First-principles data

We ran r²SCAN+rVV10 on a C atom (bonded to N and 3 C; one of 2 alike) of intact adsorbed W(NtBu)2(NMe2)2 on bare Mo(110) slab (coverage 0.65 per nm²) (remark: partly dissociated, with a bond stretched by over 18%; at best metastable, as a reacted form is lower) and found that its bond length C-N is 1.48 Å, its shortest bond length C-C is 1.53 Å, its longest bond length C-C is 1.54 Å and its height above the adsorbate-free surface's top heavy atom is 3.3 Å.
When a C atom (in a molecule with no bond to the surface; bonded to N and 3 C; one of 2 alike) of intact adsorbed Mo(NtBu)2(NMe2)2 on hydroxylated α-Al2O3(0001), with 15.3 bridging OH per nm² (coverage 0.73 per nm²) is calculated with r²SCAN+rVV10, the bond length C-N is 1.44 Å, the shortest bond length C-C is 1.53 Å, the longest bond length C-C is 1.54 Å and the height above the adsorbate-free surface's top heavy atom is 3.9 Å.